{"formula": "Ag3Al2B2NaS8", "sg": "C2", "xc": "r2SCAN", "conduction-band effective mass [m_e]": 0.26}
{"formula": "AgCl6CrTl2", "sg": "C2/m", "xc": "r2SCAN", "remark": "doubtful", "conduction-band effective mass [m_e]": 0.78}
{"formula": "AlAsGaInP2", "sg": "C2", "xc": "SOGGA", "remark": "doubtful", "conduction-band effective mass [m_e]": 0.34}
{"formula": "AlAsO4", "sg": "Cmmm", "xc": "r2SCAN", "conduction-band effective mass [m_e]": 0.33}
{"formula": "IO2Ta", "sg": "Cmcm", "case": "ultrathin sheet, N = 2 layers", "xc": "r2SCAN+D3(BJ)", "conduction-band effective mass [m_e]": 0.32}
{"formula": "Ca2Ge3O8", "sg": "C2/m", "xc": "LDA", "conduction-band effective mass [m_e]": 0.38}
{"formula": "Ga2Al2PSbAs2", "sg": "Pm", "xc": "PBEsol", "conduction-band effective mass [m_e]": 0.15}
{"formula": "C2S5SeTl4", "sg": "C2", "xc": "r2SCAN", "remark": "doubtful", "conduction-band effective mass [m_e]": 1.92}
{"formula": "AlAsGa2STe2", "sg": "Cm", "xc": "MGGAC", "remark": "doubtful", "conduction-band effective mass [m_e]": 0.32}
{"formula": "Hf2S6Sn", "sg": "P-31m", "xc": "optB88-vdW", "conduction-band effective mass [m_e]": 0.56}
{"formula": "Bi2S2Se", "sg": "R-3m", "xc": "N12-SX", "conduction-band effective mass [m_e]": 0.21}
{"formula": "AgInMg2S4", "sg": "Cm", "xc": "HSE06", "conduction-band effective mass [m_e]": 0.23}
{"formula": "In3GaSe3S", "sg": "Pm", "xc": "LDA", "conduction-band effective mass [m_e]": 0.08}
{"formula": "BrClO2Sc2", "sg": "Pmm2", "case": "ultrathin sheet, N = 2 layers", "xc": "rVV10", "conduction-band effective mass [m_e]": 1.21}
{"formula": "MgNa2Se4Sn", "sg": "I-4", "xc": "LDA", "conduction-band effective mass [m_e]": 0.22}
{"formula": "As2Ga4NSb", "sg": "I-42m", "xc": "PBEsol", "remark": "doubtful: the gap is so narrow that the bands may be inverted", "conduction-band effective mass [m_e]": 0.03}
{"formula": "GeGaSbSe", "sg": "P3m1", "case": "sheet, 1 layer", "xc": "r2SCAN+D3(BJ)", "conduction-band effective mass [m_e]": 0.18}
{"formula": "BrIO2Y2", "sg": "P4mm", "case": "ultrathin sheet, 1 ML", "xc": "r2SCAN+D3(BJ)-ATM", "conduction-band effective mass [m_e]": 2.69}
{"formula": "Cd3Mg2STe4", "sg": "Cm", "xc": "r2SCAN", "conduction-band effective mass [m_e]": 0.15}
{"formula": "OsRuTe4", "sg": "P2/m", "xc": "LDA", "conduction-band effective mass [m_e]": 0.67}
{"formula": "BiNOTh2", "sg": "I-4m2", "xc": "PBEsol", "conduction-band effective mass [m_e]": 0.29}
{"formula": "Cd2Rb2SSe2", "sg": "C2/m", "xc": "r2SCAN", "conduction-band effective mass [m_e]": 0.24}
{"formula": "Br2O4Sn3Te", "sg": "Amm2", "xc": "HSE06", "conduction-band effective mass [m_e]": 0.33}
{"formula": "CsKLi2TiSe4", "sg": "P2", "xc": "r2SCAN", "conduction-band effective mass [m_e]": 1.89}
{"formula": "CsF4TlZn", "sg": "Fmm2", "xc": "GAM", "conduction-band effective mass [m_e]": 0.60}
{"formula": "AsCs2Na", "sg": "P63/mmc", "xc": "PBEsol", "remark": "doubtful: it relaxed to a cell whose proportions differ from the given one's by over 8%", "conduction-band effective mass [m_e]": 0.15}
{"formula": "HgTe4Zn3", "sg": "Cm", "xc": "r2SCAN+D3(BJ)", "conduction-band effective mass [m_e]": 0.08}
{"formula": "WMoS3Te", "sg": "Pm", "case": "sheet, 2 layers", "xc": "rev-vdW-DF2", "conduction-band effective mass [m_e]": 0.63}
{"formula": "Mg6S5Te", "sg": "C222", "xc": "TPSS", "conduction-band effective mass [m_e]": 0.30}
{"formula": "ZnInAsSe", "sg": "R3m", "xc": "HISS", "conduction-band effective mass [m_e]": 0.09}
{"formula": "Al2InS8Sr2V", "sg": "P-42m", "xc": "r2SCAN", "remark": "doubtful", "conduction-band effective mass [m_e]": 3.72}
{"formula": "rhombohedral InSe", "case": "ultrathin sheet, N = 2 layers", "xc": "HSE06+D3", "conduction-band effective mass [m_e]": 0.17}